C16H14N2O3 [P-1]; r²SCAN+rVV10; occupation n_2p per C atom: 2.7; occupied C 2p band center relative to the valence band maximum: -5.02 eV; occupation n_1s per H atom: 0.7; occupied H 1s band center relative to the valence band maximum: -5.78 eV; occupation n_2p per O atom: 4.3; occupied O 2p band center relative to the valence band maximum: -4.49 eV
Na3B6O10Br [Pnma]; r²SCAN; occupation n_2p per B atom: 1.1; occupied B 2p band center relative to the valence band maximum: -5.79 eV; occupation n_2p per O atom: 4.9; occupied O 2p band center relative to the valence band maximum: -3.70 eV; occupation n_4p per Br atom: 5.7; occupied Br 4p band center relative to the valence band maximum: -0.28 eV